Computed values

With r2SCAN+rVV10, we obtain for a surface Si atom (bonded to 3 N, and to Cl of the adsorbate; 0.1 Å below the adsorbate-free surface's top heavy atom; one of 3 alike) beside the adsorbed product of the step HfCl3* → HfCl2* + Cl* (earlier: HfCl4 dissociates at its bond to Cl) on pristine (0001) facet of β-phase Si3N4 (coverage 0.67 per nm²) (remark: the surface is metastable, as it has a lower form; the product may have lower forms) a Si-N bond length (min) of 1.68 Å, a longest Si–N bond of 1.81 Å and a bond length between surface Si and adsorbate Cl of 2.02 Å.